Computed values

Compound	Case	Theory	Remark	Result
bare (100) face of TiN	reaction [C6H5S]* + Mo(CO)6 → [C6H5S]Mo(CO)5* + CO at a full inhibitor layer of benzenethiol (bound by PhSH → C6H5S* + ½ H2; 2.8 per nm²), 1.78 nm² surface unit cell, gas-phase pressure of 10 Pa	transition-state theory on r²SCAN+rVV10	not checked against measurements; an unconfirmed saddle; its electronic state is in doubt; with estimated vibrations	Arrhenius activation energy of the reaction from the adsorbed state at 250 °C 1.09 eV; log10 of the frequency factor for reaction of the adsorbed molecule in s⁻¹ at 250 °C 10.6; log10[k(250 °C)/s⁻¹] for the adsorbed precursor state reacting 0.1
methylated amorphous SiO$_2$ as a model for SiOCH, with 2.8 Si–CH$_3$ nm⁻² and 1.4 OH nm⁻²	(1,3-cyclohexadiene)(methylcyclopentadienyl)iridium adsorbed, 1.45 nm² surface unit cell	transition-state theory on optB88-vdW//r²SCAN+rVV10	not checked against measurements; one patch of a glass that a learned potential made; the slab may have a lower form	Arrhenius E$_{des}$ for intact molecular desorption at 250 °C 0.85 eV; 150 °C rate constant for desorption as the intact molecule, as log10(k/s⁻¹) 7.6; 250 °C rate constant for desorption as the intact molecule, as log10(k/s⁻¹) 9.5; 350 °C rate constant for desorption as the intact molecule, as log10(k/s⁻¹) 10.9; 450 °C rate constant for desorption as the intact molecule, as log10(k/s⁻¹) 11.8
clean Ru(10$\bar{1}$0)	reaction HfCl4 → HfCl4* (between the inhibitors) at a full inhibitor layer of (dimethylamino)trimethylsilane (bound by SiMe3(NMe2) → SiC5H14N* + ½ H2; 2.2 per nm²), 0.92 nm² surface unit cell	rev-vdW-DF2//r²SCAN+rVV10	not checked against measurements; its electronic state is in doubt; r2SCAN+rVV10's magnetism here may be an artefact; the top may be a constrained point on the way into the layer	E$_{TS}$ relative to the separated reactants -0.27 eV; activation barrier from the adsorbed state 0.44 eV
amorphous HfO$_2$ film surface with an areal OH density of 6.7/nm²	reaction C6H15OSi* + H2O → C6H16OSi + OH* at a full inhibitor layer of butyl(dimethylamino)dimethylsilane (bound by SiMe2(nBu)(NMe2) + H* → SiC6H15* + C2H7N; 2.5 per nm²), 1.19 nm² surface unit cell	r²SCAN+rVV10	this method missed its lab check on layers' densities and losses; one patch of a glass that a learned potential made; other bonds change too	ΔE, separated reactants → adsorbed products -0.49 eV; net reaction energy with reactants and products at infinite separation 0.69 eV; ΔE$_{des}$ (gaseous product) 1.18 eV
clean Cu(111)	reaction AlH3(NMe3) → AlH3* + NMe3* (AlH3(NMe3) = trihydrido(trimethylamine)aluminium) at a full inhibitor layer of butanethiol (bound by BuSH → C4H9S* + ½ H2; 6.1 per nm²), 1.48 nm² surface unit cell, gas-phase pressure of 10 Pa	transition-state theory on optB88-vdW//r²SCAN+rVV10	not checked against measurements; a higher saddle may lie on the way; an unconfirmed saddle; includes a rearrangement of the surface; other bonds change too; the inhibitors move aside, over an unknown barrier; with estimated vibrations	Arrhenius activation energy of the reaction from the adsorbed state at 250 °C 2.43 eV; log10[k(250 °C)/s⁻¹] for the adsorbed precursor state reacting -11.1; decadic logarithm of the reverse reaction rate constant, k in s⁻¹, at 250 °C -10.4; log10 of the reactive sticking coefficient at 250 °C -24.8
native oxide of Co metal (wurtzite CoO(0001) model, 5.7 bridging OH groups per nm²)	bis(ethylcyclopentadienyl)ruthenium adsorbed on a full inhibitor layer of (dimethylamino)trimethylsilane (bound by SiMe3(NMe2) + H* → SiC3H9* + C2H7N; 2.8 per nm²), 1.40 nm² surface unit cell	transition-state theory on r²SCAN+rVV10	not checked against measurements; with estimated vibrations	150 °C rate constant for desorption as the intact molecule, as log10(k/s⁻¹) 12.5
disordered RuO2 layer on Ru(0001), with 3.8 OH per nm² (a model of ruthenium's native oxide), carrying the product of O-H* + Ru(tmm)(CO)3 → O-Ru(CO)3(tmm·H)*	H2 adsorbed, 1.57 nm² surface unit cell	rev-vdW-DF2//r²SCAN+rVV10	not checked against measurements; its electronic state is in doubt; one patch of a glass that a learned potential made; the reference surface relaxed to a lower form	adsorption energy of the intact molecule, negative when bound -0.09 eV
clean W(110)	reaction C11H26NSi* + H2 → C11H27NSi + H* at a full inhibitor layer of (dimethylamino)dimethyl(octyl)silane (bound by SiMe2(nOct)(NMe2) → SiC11H26N* + CH3*; 1.3 per nm²), 1.48 nm² surface unit cell	rev-vdW-DF2//r²SCAN+rVV10	r2SCAN+rVV10 missed its lab check on layers' densities and losses; the reference surface relaxed to a lower form	ΔE, separated reactants → adsorbed products 0.50 eV; net reaction energy with reactants and products at infinite separation 1.95 eV; ΔE$_{des}$ (gaseous product) 1.45 eV